Simulation summary

DFT-PBEsol run on Sc-In compound Sc2In in P63/mmc, (10-10) face, thickness t = 4.3 Å finished: work function = 3.6 eV
DFT-r2SCAN run on InBi in F-43m, (110) surface, 19.4 Å film finished: work function = 4.3 eV